compound; symmetry; system; method; remark; result
Pt2Cu3Au3; P2/m; 1 + 1 superlattice; AM05; -; density of states within about 0.4 eV of the Fermi level 0.377 states/eV per atom
SrCaGe2O6; Pmma; periodic 2/2 multilayer; r²SCAN; -; formation energy -2.43 eV per atom
NbSeSH; R3m; periodic 1/1 multilayer; HSE06+D3(BJ); -; bulk modulus 72 GPa
NiRuAl3 intermetallic; Cmmm; periodic 1/1 multilayer; GGA-PBEsol; -; density of states within about 0.4 eV of the Fermi level 0.453 states/eV per atom
CoNiCuAl3 intermetallic; Pmma; periodic 2/2 multilayer; EAM (force field); -; volume 13.4 Å³ per atom
BeHgSi2As4; I-4; -; GGA-PBEsol; doubtful; mean electron effective mass 0.27 electron masses
PtSiGe; P4/nmm; periodic 1/1 multilayer; OFR2; -; density of states within about 0.4 eV of the Fermi level 0.351 states/eV per atom
Cs2BiSbS4; R3m; periodic 2/2 multilayer; GGA-PBEsol; -; volume 29.0 Å³ per atom
niobium vanadium carbide (NbVC2); P4/mmm; periodic 1/1 multilayer; rMS-RPBEl; -; formation energy -0.46 eV per atom
Fe4Pt6CoNi intermetallic; P4/mmm; periodic 2/2 multilayer; GGA-PBEsol; -; formation energy -0.16 eV per atom
neodymium yttrium gallium antimonide (NdYGa4Sb2); P4/mmm; periodic 1/1 multilayer; GGA-PBEsol; doubtful: the cells may be in different spin or electronic states, so their differences needn't come from the stated change; volume 21.3 Å³ per atom
Al6BiSbTe4; P4/nmm; periodic 2/2 multilayer; BLYP; doubtful: it includes the strain energy of another functional's geometry; formation energy -0.15 eV per atom